Compound  System  Method  Result
one As-for-Si substitution 2.5 Å deep in tetragonal MoSi2(112) with Si termination  -  rev-vdW-DF2  height of As above the clean surface's top atoms -2.43 Å; displacement of As from the lattice site 0.05 Å; distance from As to the nearest Mo 2.59 Å; distance from As to the nearest Si 2.64 Å; Bader charge of As -0.43 e; largest displacement of a host atom 0.26 Å
Al/Rh-terminated RhAl(110) with one Rh atom 0.2 Å below the surface replaced by As  off-site relaxation of As  rev-vdW-DF2  height of As above the clean surface's top atoms 1.26 Å; displacement of As from the lattice site 1.67 Å; distance from As to the nearest Rh 2.52 Å; distance from As to the nearest Al 2.59 Å; Bader charge of As -0.80 e; largest displacement of a host atom 0.10 Å
As in place of one Cu atom 3.7 Å below the Cu(110) surface  -  rev-vdW-DF2  height of As above the clean surface's top atoms -3.71 Å; displacement of As from the lattice site 0.03 Å; distance from As to the nearest Cu 2.57 Å; Bader charge of As -0.23 e; largest displacement of a host atom 0.14 Å
As in place of one Mo atom 1.5 Å below the Si-terminated Mo3Si(110) surface  As relaxes off the site  rev-vdW-DF2  height of As above the clean surface's top atoms -0.32 Å; displacement of As from the lattice site 1.21 Å; distance from As to the nearest Si 2.43 Å; distance from As to the nearest Mo 2.59 Å; Bader charge of As -0.65 e; largest displacement of a host atom 0.23 Å